Simulation summary

According to LDA, rhombohedral CdB<sub>2</sub>GeO<sub>6</sub> in No. 148 has a mean atomic volume of 9 Å³/atom.
According to HSE, rhombohedral ordered Sb<sub>0.5</sub>As<sub>0.5</sub>Bi<sub>3</sub> in No. 160 has a mean atomic volume of 34 Å³/atom.
At the rSCAN level, trigonal SrLaPt<sub>2</sub>P<sub>2</sub> in No. 164 shows a mean atomic volume of 22 Å³/atom.
According to r2SCAN0, ScRhTe in F-43m has a mean atomic volume of 20 Å³/atom.